First-principles data

a regular Si-Si bond with added 2 H near the interface of SiO2 on Si0.5Ge0.5(001) strained to Si, 1.6 Å into the Si0.5Ge0.5 from interface 1
functional: HISS
remark: one site in one model; one charge is only metastable; the passivant doesn't stay bonded at the defect; includes a wider rearrangement of the stack; its depth differs with its charge; the same calculation in HSE06 missed its lab check
+2/0 CTL relative to the Si<sub>0.5</sub>Ge<sub>0.5</sub> VBM: -1.12 eV